{"formula": "thermal ALD of NiSi2 on Si-terminated NiSi2(111) from NiCp2, then SiCl4, then H2", "case": "doses: 10 Pa for 2 s then 100 Pa for 10 s then 100 Pa for 10 s, with 5 s purges", "xc": "a mean-field microkinetic model on r²SCAN+rVV10//rev-vdW-DF2 (worse than guessing on published processes)", "remark": "this model missed its lab check; growth from the precursor alone may be false; the model has no sink for the precursor's carbon, so any that stays limits growth; saturation is unsure, as dense layers rebuild the surface; self-limited growth, off the film's composition, with solid C favoured", "net Ni growth per cycle (400 °C) [atoms/nm²]": 0.26, "net Si growth per cycle (400 °C) [atoms/nm²]": 0.095}
{"formula": "thermal ALD of NiSi on Ni/Si-terminated NiSi(111) from Ni(CH2CHCH2)Cp, then SiH3CH3", "case": "doses: 10 Pa for 2 s then 100 Pa for 10 s, with 5 s purges", "xc": "a mean-field microkinetic model on rev-vdW-DF2 (worse than guessing on published processes)", "remark": "this model missed its lab check; the model has no sink for the precursor's carbon, so any that stays limits growth; no growth of NiSi, with solid C favoured; that may be false, as this functional puts deposition too far uphill", "net Ni growth per cycle (400 °C) [atoms/nm²]": 0.00, "net Si growth per cycle (400 °C) [atoms/nm²]": 0.00}
{"formula": "thermal ALD of Ni2Si on Ni-terminated δ-Ni2Si(100) (axes b < a < c) from Ni(iPr-dad)2, then SiH2I2", "case": "doses: 10 Pa for 2 s then 100 Pa for 10 s, with 5 s purges, iPr-dad: 1,4-diisopropyl-1,4-diazabutadiene", "xc": "a mean-field microkinetic model on RPBE//rev-vdW-DF2 (worse than guessing on published processes)", "remark": "this model missed its lab check; growth from the precursor alone may be false; the model has no sink for the precursor's carbon, so any that stays limits growth; some by-products' volatility is assumed; saturation is unsure, as dense layers rebuild the surface; no growth of Ni2Si; that may be false, as this functional puts deposition too far uphill", "net Ni growth per cycle (100 °C) [atoms/nm²]": 0.00, "net Si growth per cycle (100 °C) [atoms/nm²]": 0.00, "net Ni growth per cycle (200 °C) [atoms/nm²]": 0.00, "net Si growth per cycle (200 °C) [atoms/nm²]": 0.00, "net Ni growth per cycle (300 °C) [atoms/nm²]": 0.00, "net Si growth per cycle (300 °C) [atoms/nm²]": 0.00}